Calculated properties

1. PbSnSeTe [R3m], at 1 GPa: GGA-PBEsol change in volume -1.962 %
2. YAl3O6 [R3]: GGA-PBEsol energy of formation -3.15 eV per atom
3. W6Mo [Fmmm], -1% biaxial strain in the (010) plane: GFN1-xTB (tight binding) volume 17.1 Å³ per atom
4. HfNi2Sb [P6_3/mmc]: SevenNet-0 (machine-learned potential) energy of formation -0.54 eV per atom
5. Ge5SiN8 [Pm]: GGA-PBE volume 12.3 Å³ per atom
6. Zr3Ta3C4 [P3m1]: GGA-PBEsol theoretical band gap 0.00 eV
7. HfZr2N3 [P2/m], +0.75% biaxial strain in the (001) plane: GGA-PBEsol density of states within about 0.4 eV of the Fermi level 0.326 states/eV per atom
8. TiV [Cmmm], on the lattice of TiNb: LDA (remark: without LO-TO splitting) top optical phonon 174 cm⁻¹
9. InAlO3 [R3c], +2% uniaxial strain along [1-100]: HSE06@PBE theoretical band gap 3.98 eV
10. InY2AlN4 [P3m1]: PBE+D2 theoretical smallest direct gap 1.218 eV
11. InGaAl2N4 [P-42m]: GGA-PBEsol volume 11.8 Å³ per atom
12. In2Ga3BSb6 [P3m1]: GGA-PBE volume 30.5 Å³ per atom
13. TiNbCo4 [F-43m], +1.5% biaxial strain in the (001) plane, other dimensions held: LDA net moment 0.09 μB per atom
14. BaCa3O4 [C2/m], -2.25% biaxial strain in the (010) plane: GGA-PBEsol longest distance from Ba to its first shell of neighbours 2.627 Å, strain normal to the (010) plane 1.559 %
15. ZrHfO4 [P-4m2], at 6 GPa: GGA-PBE (remark: doubtful) hole mass (harmonic mean over directions) 1.671 m_e
16. Sn3GeO8 [C2/m], +2% biaxial strain in the (001) plane: rigid-ion Morse (force field) energy relative to the unstrained cell 9.822 meV/atom, mean in-plane stress, positive in tension 6.804 GPa